Calculated properties

| formula | space group | case | theory | result |
|---|---|---|---|---|
| K2GaBC2 | No. 12 | - | SG4 | density of states within about 0.4 eV of the Fermi energy 0.182 states/eV per atom; ΔH_mix relative to KBC (P63/mmc) and KGaC (P63/mmc) 103.2 meV atom⁻¹ |
| Pd2PtIn3 intermetallic | No. 164 | - | MS-B86bl | density of states within about 0.4 eV of the Fermi energy 0.341 states/eV per atom; ΔH_mix relative to PdIn (Pm-3m) and PtIn (Pm-3m) -16.66 meV atom⁻¹ |
| Ta4NiIr7 intermetallic | No. 12 | +1% biaxial strain in the (001) plane | r2SCAN+rVV10+SOC | density of states within about 0.4 eV of the Fermi energy 0.537 states/eV per atom; total energy per atom referenced to zero strain 4.711 meV atom⁻¹; mean in-plane stress σ_∥ (positive = tensile) 4.951 GPa |
| titanium chromium nitride (TiCrN2) | No. 12 | - | r2SCAN | density of states within about 0.4 eV of the Fermi energy 0.254 states/eV per atom; spin polarization near the Fermi level -64.88 %; maximum atom-resolved spin moment 2.352 μ_B |
| TaGe2 | P6222 | - | rev-vdW-DF2 | density of states within about 0.4 eV of the Fermi energy 0.332 states/eV per atom |
| gallium antimonide (GaSb) | No. 205 | - | r2SCAN | density of states within about 0.4 eV of the Fermi energy 0.122 states/eV per atom |
| Ta10NiPt intermetallic | No. 12 | - | r2SCAN | density of states within about 0.4 eV of the Fermi energy 0.873 states/eV per atom; frequency of the highest optical mode at Γ in the computed cell 189.3 cm⁻¹ |
| ZrAl2 intermetallic | No. 191 | - | PBEsol | density of states within about 0.4 eV of the Fermi energy 0.466 states/eV per atom; frequency of the highest optical mode at Γ in the computed cell 426.4 cm⁻¹ |